DFT results

Formula, Space group, Theory, Energy of formation [eV/atom]
SrLa2InN, P4/mmm, r2SCAN+rVV10, -1.0
NaMnPaN3, "C2/m, #12", DFT (r2SCAN), -1.1
Sr2Ag3InSb4, P-4m2, r2SCAN+rVV10, -0.4
Tl2MnBr4Cl2, "I4/mmm, #139", r2SCAN+U+rVV10, -0.9
potassium scandium tungstate, "C2/c, #15", DFT (r2SCAN), -2.7
Mg2ZnAl3, "R-3m, #166", DFT (r2SCAN), 0.0
CsSnI4, "Cmcm, #63", r2SCAN+rVV10, -0.9
La4AsTe2S, P2/m, r2SCAN+rVV10, -2.0